Calculated properties

rev-vdW-DF2 run on hydroxylated α-cristobalite SiO2(101) (single silanols, 4.9 OH/nm²), band of the O-H stretch of OH bonded to Si (one mode per cell) at the reacting site after the step O-H* + SiMe3(OMe) → O-SiMe2(OMe)* + CH4, 1.6 nm² per periodic cell (remark: not checked against measurements; the product may have lower forms) finished: infrared intensity (per cell, field normal to the surface) = 1.6 km/mol